Computed values

| compound | symmetry | theory | remark | result |
|---|---|---|---|---|
| K2TlTaSe4 | I-42m | DFT (PBEsol) | - | stiffness matrix element C11 36.28 GPa; stiffness matrix element C12 6.69 GPa; stiffness matrix element C13 6.85 GPa; stiffness matrix element C33 56.66 GPa; stiffness matrix element C44 -0.80 GPa |
| Ti5Ir4Al | P4/mmm | DFT (PBEsol) | doubtful: the cell is unstable against strain in DFT | stiffness matrix element C11 191.1 GPa; stiffness matrix element C12 252.2 GPa; stiffness matrix element C13 166.3 GPa; stiffness matrix element C33 291.7 GPa; stiffness matrix element C44 83.96 GPa |
| Mg2ZrTi | P4mm | PET-OMAD-S (machine-learned potential) | - | stiffness matrix element C11 113.5 GPa; stiffness matrix element C12 3.60 GPa; stiffness matrix element C13 42.02 GPa; stiffness matrix element C33 70.99 GPa; stiffness matrix element C44 46.61 GPa |
| Cs2LiSb | F-43m | HSE06 hybrid DFT | doubtful: the cell is unstable against strain in DFT | stiffness matrix element C11 25.54 GPa; stiffness matrix element C12 10.32 GPa; stiffness matrix element C44 -34.65 GPa |